Simulation summary

α-Al₂O₃ in R3̄c, C–Ga complex (C_O–Ga_Al), charge -1, spin 1/2, about C1 symmetry, nucleus: Al with 5 O at 1.85 to 2.10 Å and 1 C at 1.98 Å, 1.98 Å from the atom with the most spin; PBEsol on HSE06 geometries; e²qQ/h of ²⁷Al -10.8 MHz; site spin magnetisation (Voronoi-cell integration) 0.026 electrons
NH₂/NH-terminated β-Si₃N₄(0001) (6.0 and 6.0 nm⁻², respectively), reaction N-SiH2(NMe2)* + NH3 → N-SiH2(NH2)* + HNMe2 (co-reactant's ligand exchange; following N-H* + SiH2(NMe2)2 → N-SiH2(NMe2)* + HNMe2; the grafted Si is bonded to one NH of the surface), simulation box cross-sectional area: 1.50 nm2; transition-state theory on HSE06-D3(BJ)//r²SCAN+rVV10 (remark: r2SCAN+rVV10 missed its lab check on barriers); log10 of the pseudo-first-order rate constant (s⁻¹) for reaction of a free site with the gas at 1 Torr and 100 °C -13.2; log10 of the pseudo-first-order rate constant (s⁻¹) for reaction of a free site with the gas at 1 Torr and 200 °C -10.0; log10 of the pseudo-first-order rate constant (s⁻¹) for reaction of a free site with the gas at 1 Torr and 300 °C -7.8; log10 of the pseudo-first-order rate constant (s⁻¹) for reaction of a free site with the gas at 1 Torr and 400 °C -6.3; log_10 k(100 °C) for barrier crossing by the adsorbed reactant (k in s⁻¹) -8.7; log_10 k(200 °C) for barrier crossing by the adsorbed reactant (k in s⁻¹) -4.8
aqueous conversion of [Sr(C2O4)(OH)(H2O)5]⁻ (distorted dodecahedral, singlet, ligand bound by 2 carboxyl O) to [Sr(C2O4)(OH)(H2O)6]⁻ (square antiprismatic, singlet, ligand bound by 1 carboxyl O), balanced by liquid water; ligand, in any protonation state: oxalate; LC-ωPBE-D3(BJ)/SMD//B3LYP-D4 with no outer waters (remark: not checked against measurements); standard Gibbs free energy change at 25 °C 15.6 kJ/mol
ferroelectric orthorhombic HfO₂, O-site C (C_O), charge -2, at a 4-fold site of O, C1 symmetry, local vibrational mode: the only one; HSE06 at r²SCAN's lattice (remark: its lab check passed, but had no case like this); ν_harm 870 cm-1
Si₃N₄/GaN structure with polar interfaces, N atom (bonded to 2 H at 1.01 Å and 1 Si at 1.70 Å; bonded to the added H; 1.6 Å into the amorphous Si3N4 from the interface at the N face (000-1) of GaN) at interstitial H (charge +1; 1.9 Å into the amorphous Si3N4 from the interface at the N face (000-1) of GaN) in a stack; r²SCAN ΔSCF on HSE06 geometries (remark: atoms' shifts narrowly missed their lab check; one small model of the interface; includes this model's interface dipole); N 1s XPS chemical shift relative to the average binding energy inside defect-free GaN 1.19 eV
Mo3Si in Pm-3n, Al on Mo's site; optB86b-vdW on r²SCAN geometries (remark: not checked against measurements); solution energy of Al relative to bulk Al and bulk Mo 0.95 eV
initially clean Al(100) with 3.1 O atoms added per nm², recoil ejection of O from the surface, 1.27 nm² slab at 0 K, outermost O launched along the outward normal, 3 bonds to substrate Al; r²SCAN+rVV10 on r²SCAN geometries (remark: the same calculation in r2SCAN missed its lab check on differences between elements' cohesive energies); E_removal (neutral O to infinite separation, unrelaxed) 8.03 eV
reaction Cu(P(CH3)3)(Cp)* → Cu(P(CH3)3)* + (Cp)* on Al/Cu-terminated θ-CuAl2(101); optB88-vdW//rev-vdW-DF2 (remark: the same calculation in rev-vdW-DF2 missed its lab check; the saddle has no imaginary mode on a rigid slab); ETS − E(gas-phase reactant) -1.81 eV
amorphous SiO₂ with 1.4 × 10¹⁴ free OH groups/cm², etch step (*O)2Si(OH)2 + H2O(g) → (*O)Si(OH)3 + *OH (H2O breaking the Si-O back bond; once the site has reacted with 1 H2O), four-coordinate Si site, Si-O = 1.61/1.63/1.63/1.64 Å in the initial state, 1.61 Å bond dissociates, 1.45 nm² periodic cell; rev-vdW-DF2//r²SCAN+rVV10 (remark: not checked against measurements; one patch of a glass that a learned potential made; one site of one small amorphous model; the surface is metastable, as it has a lower form); adsorption energy ΔE_ads of the unreacted species (more negative = more strongly bound) -0.69 eV; reaction energy ΔEr (product relative to isolated reactants) -0.39 eV; energy of reaction from isolated reactants to product at the most favorable site sampled -0.72 eV
rhombohedral perovskite AlLaO₃, Al-site Sc (Sc_Al), μ_tot(q = +1) = 1 μB, μ_tot(q = 0) = 0 μB; DD-r²SCAN (remark: from an extrapolated curve; such barriers missed their lab check, and real ones can be far lower); ΔEb for hole capture, q = 0 (classical, from potential energy curves along the configuration coordinate) 0.06 eV; Marcus hole-capture barrier, q = 0 0.08 eV
gaseous SbMe2(OiPr)⁻, doublet, anion of: isopropoxodimethylantimony; ωB97X-D3(BJ) (remark: the ion is at best metastable); Hirshfeld charge on Sb -0.02 e; Hirshfeld charge q(CH3) of each methyl ligand -0.21 e; net charge on the O-i-Pr group from Hirshfeld population analysis -0.55 e; Hirshfeld spin density on Sb 0.70; unpaired spin population on each methyl ligand from Hirshfeld analysis 0.06; spin population on the O-i-Pr fragment from Hirshfeld analysis 0.18
Mo(N(CH3)2)2 adsorbed on Mo/Si-terminated tetragonal MoSi2(110); r²SCAN+rVV10//rev-vdW-DF2 (remark: the same calculation in rev-vdW-DF2 missed its lab check); formation energy referenced to solid Mo and gas-phase CH₄, NH₃ and H₂ 2.94 eV
O_i point defect near the interface of a-La₂O₃ on a-SiO₂, z = 5.3 Å into a-La₂O₃ (z = 0 at interface 1), bonding neighbors: q = +2, 3 La + 1 O, and q = -2, 4 La; HISS (remark: one site in one model; the same calculation in HSE06 missed its lab check); ε(+2/0) − E_VBM, a-La₂O₃ 1.74 eV
indium zinc oxide (amorphous, 2 In per 1 Zn), O atom (bonded to 2 In and 1 Zn; 3.98 Å from the defect) at an O vacancy with one H 3.1 Å away (charge -1; as H on metal; the missing O was bonded to 3 In; the metals nearest to the vacant site are In at 1.5 Å, In at 2.1 Å, In at 2.4 Å, Zn at 2.4 Å and In at 3.6 Å); r2SCAN (remark: not checked against measurements; a learned potential made the glass; it may ionize in a larger cell; metals trap two of the electrons, and in HSE06 such forms are almost never as stable as charge +1; includes a lasting rearrangement of the glass; without the cell's charged background, about 0.2 eV higher per unit of positive charge; with the core hole its sign may differ); initial-state ΔBE(O 1s) vs. the O mean in the defect-free film -0.41 eV; initial-state oxygen 1s core-electron binding energy minus that of the same atom without the defect 0.06 eV
bare β-Ga2O3(010), surface Ga atom (bonded to 3 O, and to F of the adsorbate; 0.1 Å below the adsorbate-free surface's top heavy atom) beside reacted SiF4 (split into F3Si (on Ga and O) and F (on Ga)), coverage 0.73 per nm²; PBEsol ΔSCF on r²SCAN+rVV10 geometries (remark: its lab check passed, but had no case like this; the surface is metastable, as it has a lower form; its calibration, in a metal, may not carry over; other products may be lower); EB(Ga 2p3/2) (adsorbate-free surface E_vac = 0, calibrated to one experimental line) 1123.08 eV
AlOs in Pm3̄m, Hf diffusing by the vacancy mechanism, Hf_Os + V_Os start, lowest-energy pair with Hf on the Al site, rich limits from the elemental phases or spontaneous vacancy formation, competing phases ignored; PBEsol on r²SCAN geometries (remark: the same calculation in r2SCAN missed its lab check; an upper bound; diffusion in real samples may be far faster); Q with thermal equilibrium vacancies (Os-rich limit) 4.35 eV; Q with thermal equilibrium vacancies (Al-rich limit) 3.64 eV
gaseous RuCl2Br, name: bromodichlororuthenium; G0W0@ωB97X-D3(BJ)//ωB97X-D3(BJ) (remark: not checked against measurements); negative of the energy of occupied level 13 relative to vacuum, counted from the highest, degenerate levels grouped 13.3 eV; negative of the energy of occupied level 14 relative to vacuum, counted from the highest, degenerate levels grouped 13.3 eV; negative of the energy of occupied level 15 relative to vacuum, counted from the highest, degenerate levels grouped 13.7 eV; negative of the energy of occupied level 16 relative to vacuum, counted from the highest, degenerate levels grouped 14.0 eV; negative of the energy of occupied level 17 relative to vacuum, counted from the highest, degenerate levels grouped 14.4 eV; negative of the energy of occupied level 18 relative to vacuum, counted from the highest, degenerate levels grouped 14.8 eV
indium zinc oxide (amorphous, 1 In per 5 Zn), hydroxyl's O at interstitial H (charge +1); r²SCAN ΔSCF (remark: a learned potential made the glass; without the cell's charged background, about 0.2 eV higher per unit of positive charge; some sites include a lasting rearrangement of the glass); mean O 1s core-level binding-energy shift over 27 sites (relative to the O mean in the defect-free film) 1.48 eV; lowest O 1s core-level shift among 27 sites, relative to the mean O 1s binding energy of the defect-free film 0.77 eV; shift in O 1s core-electron binding energy (ΔCEBE) from the O average of the film without defects, maximum of 27 sites 2.48 eV; relative O 1s binding energy (O mean in the defect-free film set to zero), mean across the 6 sites with 1 In + 2 Zn coordination 1.52 eV; average O 1s chemical shift for oxygen bonded to 3 Zn (19 sites, relative to the mean oxygen binding energy in the defect-free film) 1.53 eV
the gas-phase protolysis PtCl2(CO)2 + H2O2 → Pt(OOH)Cl(CO)2 + HCl; CCSD(T)//ωB97X-D3(BJ) (remark: the same calculation in ωB97M-V missed its lab check on activation energies; its basis overbinds saddles with such heavy atoms, so the barrier is probably too low); singlet TS enthalpy relative to isolated reactants (T = 298 K) 65.2 kJ/mol
C interstitial near the nitrided SiO₂/4H-SiC interface on the polar faces, 2.2 Å into the amorphous SiO2 from interface 2, the C face, (000-1), of 4H-SiC against nitrided SiO2, bonded to 1 O + 1 Si at charge +2, bonded to 1 O + 2 Si at charge -2; TASK (remark: one site in one model; includes a wider rearrangement of the stack; not converged with the cell's size; the same calculation in HSE06 missed its lab check); Hubbard U of the defect level, U_eff, with q = +1 as the middle charge state -0.98 eV
ZnTe (F-43m) with 6.25% of the Te atoms replaced by Cl (1.1×10²¹ cm⁻³), periodic impurity array (q = 0), undoped r2SCAN+rVV10 latt. params., w/o SOC; LAK on r²SCAN geometries (remark: the same calculation in HSE06 missed its lab check); theoretical Δ(EC − EV) on doping for the host-like band edges -0.300 eV
hafnon (HfSiO₄), Hf-site Mn (Mn_Hf), charge -2, spin 5/2, about D2d symmetry, nucleus: Mn with 8 O at 2.17 to 2.42 Å, part of the defect and with the most spin; HSE06 (remark: transition-metal guests' couplings missed their lab check; the orbital term is left out, and may be large); ⁵⁵Mn isotropic hyperfine coupling constant -175 MHz; ⁵⁵Mn anisotropic hyperfine coupling b (A∥ = a + 2b) -1.37 MHz
MeOH adsorbed on GaN(0001), with H on three in four of the top Ga atoms, 0.95 intact molecules per nm²; HSE06-D3//r²SCAN+rVV10 (remark: not checked against measurements; the slab has an unscreened polarization field); adsorption energy (negative if bound) -1.50 eV
gaseous Si(OMe)3(OAc), name: (acetato)trimethoxysilane; binary-encounter-Bethe (BEB) theory on G0W0 levels//ωB97X-D3(BJ) (remark: not checked against measurements); peak position of the electron-impact ionization cross section 84 eV